First-principles data

## In interstitial near the amorphous Al2O3/amorphous InGaZn4O7 interface, 1.6 Å into the amorphous InGaZn4O7 from interface 2, bonded to 5 O at charge +3, bonded to 4 O + 1 Zn at charge +1, Fermi level at the VBM of amorphous InGaZn4O7, against tetragonal In
DFT-HSE06 results
remark: one site in one model; includes a wider rearrangement of the stack; the defect moves or rebonds away from this site; not converged with the cell's size; a hybrid's energy for a metal is a doubtful reference; not checked against measurements
formation energy (q = +2): -3.48 eV
formation energy (q = +1): -1.26 eV

## CHOH on CH3C-precovered Ir(111) (5.8 CH3C/nm²), 1.03 nm² of surface per periodic cell
rev-vdW-DF2 results
remark: this method missed its lab check on clean surfaces
energy of formation from CH4(g), H2O(g) and H2(g): 1.21 eV
ΔE_ads relative to the clean surface (positive = weaker adsorption): 0.28 eV

## adsorbed C atom on C-precovered Ru(0001), precoverage 3.9 × 10¹⁴ cm⁻², 1.02 nm² of surface per periodic cell
RPBE//rev-vdW-DF2 results
remark: the same calculation in rev-vdW-DF2 missed its lab check on clean surfaces; the layer rearranges into a higher form than its reference, and a lower one may exist; the search may have missed a lower arrangement of the layer
formation energy referenced to gas-phase CH4 and H2: 2.33 eV
ΔE_ads relative to the clean surface (positive = weaker adsorption): 0.87 eV

## cyclo-CCCH2CHCHCHCHCH adsorbed on Rh(100)
optB88-vdW//rev-vdW-DF2 results
remark: the same calculation in rev-vdW-DF2 missed its lab check
formation energy referenced to gas-phase CH4 and H2: 7.03 eV

## RhCl2 on Al/Rh-terminated RhAl(110) with 7.9 preadsorbed CH per nm², 1.01 nm² of surface per periodic cell
r2SCAN+rVV10//rev-vdW-DF2 results
remark: the same calculation in rev-vdW-DF2 missed its lab check on clean surfaces; the surface itself rearranges; the search may have missed a lower arrangement of the layer
ΔE_f (vs. Rh(s), HCl(g), H2(g)): -3.16 eV
ΔE_ads relative to the clean surface (positive = weaker adsorption): -1.31 eV

## HCOO adsorbed on Mo(110) precovered with 3.6 PF3 per nm², 1.12 nm² cell
r2SCAN+rVV10//rev-vdW-DF2 results
remark: the same calculation in rev-vdW-DF2 missed its lab check on clean surfaces
energy of formation from H2O(g), CH4(g) and H2(g): -0.15 eV
ΔE_ads relative to the clean surface (positive = weaker adsorption): -0.04 eV

## single O vacancy in the near-interface region of an amorphous SiO2/(-201)-oriented β-Ga2O3 structure, 1.7 Å into the β-Ga2O3 from interface 1, at a site bonded to 3 Ga, Fermi level at the VBM of β-Ga2O3, against O2 molecules
DFT-r2SCAN results
remark: one site in one model; a nearby site is lower; a lower state of another sort isn't counted; not converged with the cell's size; not checked against measurements
formation energy (q = +2): -0.04 eV

## O vacancy close to the o-HfO2(100)/a-Al2O3 heterointerface, 5.8 Å into the orthorhombic HfO2 from interface 2, at a site bonded to 3 Hf, Fermi level at the VBM of orthorhombic HfO2, against O2 molecules
DFT-r2SCAN results
remark: one site in one model; not checked against measurements
formation energy (q = +2): 0.62 eV
formation energy (q = +1): 3.50 eV
formation energy (q = 0): 6.89 eV
formation energy (q = -1): 11.46 eV
formation energy (q = -2): 16.00 eV

## Cu(P(CH3)3)Cp adsorbed on Al/Cu-terminated θ-CuAl2(101)
optB88-vdW//rev-vdW-DF2 results
remark: the same calculation in rev-vdW-DF2 missed its lab check; a bond is so stretched that an adsorbate may be little more than its pieces; some starts fell apart, so it may be short-lived
formation energy (against Cu(P(CH3)3)Cp(g)): -1.87 eV
formation energy relative to Cu(s), CH4(g), PH3(g) and H2(g): 5.83 eV

## atomic O adsorbed on Al-terminated γ-TiAl(110) precovered with 17.5 Al per nm², 1.37 nm² of surface per periodic cell
optB88-vdW//rev-vdW-DF2 results
remark: the same calculation in rev-vdW-DF2 missed its lab check on clean surfaces
formation energy referenced to gas-phase H2O and H2: -2.05 eV
ΔE_ads relative to the clean surface (positive = weaker adsorption): 0.18 eV

## adsorbed SiHI2 on Si-terminated CoSi2(111) carrying 5.4 pre-adsorbed Co per nm², 1.12 nm² of surface per periodic cell
optB88-vdW//rev-vdW-DF2 results
remark: the same calculation in rev-vdW-DF2 missed its lab check on clean surfaces
energy of formation from HI(g), SiH4(g) and H2(g): -4.44 eV

## O_i near the interface between amorphous Al2O3 and β-Ga2O3(-201), 0.7 Å into the β-Ga2O3 from interface 1, bonded to 3 Ga at charge +1, bonded to 3 Ga at charge -2, Fermi level at the VBM of β-Ga2O3, against O2 molecules
DFT-r2SCAN results
remark: one site in one model; not converged with the cell's size; its depth differs with its charge; not checked against measurements
formation energy (q = -2): 6.50 eV